Compound; Space group; System; Functional; Remark; Result
AgGaSSe; -; sheet, on the lattice of InGaSSe; HSEsol; -; computed bandgap energy 0.00 eV
LiGaS2; P3m1; -; PBEsol; -; lowest ω_opt(Γ) (< 0 if imaginary) 74.64 cm-1
rhombohedral CsBrF₆; R3̄; -2.25% axial strain in the [0001] direction; GW (G₀W₀@PBEsol); -; computed bandgap energy 7.07 eV
cubic manganese nickel nitride (Mn₃NiN); Pm3̄m; -; SCAN; -; net spin moment 2.18 Bohr magnetons per atom
MoS3; -; sheet, -0.5% biaxial strain in its plane; HSE06; doubtful: the cell may not be fully relaxed; E_vac − E_VBM 6.61 eV
tetragonal CuMgPBr; P4/mmm; -; LDA; -; computed bandgap energy 0.00 eV
rhombohedral AlGaAsSb; R3m; under 1 GPa; LDA; -; average volume per atom 25.0 Å3/atom
MgGe2ZrO5; P3m1; -; r2SCAN; -; m_e* 0.68 m₀
monoclinic SnPb₄S₂Te₃; C2/m; -; PBEsol; -; computed bandgap energy 0.00 eV
orthorhombic rhodium cobalt silicide (Rh₂CoSi₄); Pnma; -; PBE; -; "lattice parameter along the a axis 18.60 Å; b 3.585 Å; unit-cell parameter c 5.745 Å"
tetragonal GeScGaTe₄; I4̄m2; -; PBE; -; average volume per atom 29.1 Å3/atom
cubic molybdenum germanide (MoGe); P2₁3; cell parameters taken from RuGe; PET-OMat-S (machine-learned potential); without LO-TO splitting; highest-frequency Γ mode without LO–TO splitting 330 cm-1
tetragonal barium calcium titanium oxide (BaCaTi₂O₆); P4/mmm; (110)-plane biaxial strain: -2.4%; PW91; -; computed direct gap E_g,dir 2.004 eV
TiNbMo2; C2/m; -; PBE; -; "DOS within ~0.2 eV of E_F 1.132 states/eV per atom; avg. Fermi velocity v_F 4.474 10⁵ m/s; Voigt–Reuss–Hill shear modulus 55.01 GPa; Young's modulus (Voigt–Reuss–Hill average) 150.7 GPa; Poisson's ratio (Voigt–Reuss–Hill average) 0.370; speed of sound (longitudinal, polycrystalline) 5.630 km s⁻¹"
tetragonal Al-Mn-Ni compound Al₂MnNi; P4/mmm; (100)-plane biaxial strain: -4.5%; MACE-MPA-0 (machine-learned potential); -; "total energy per atom referenced to zero strain 32.12 meV/atom; mean in-plane stress σ_∥ (positive = tensile) -8.604 GPa"
Tl2SnCl6; Fm-3m; at 1 GPa; RPBE; -; m_h* (harmonic average over directions) 0.973 m₀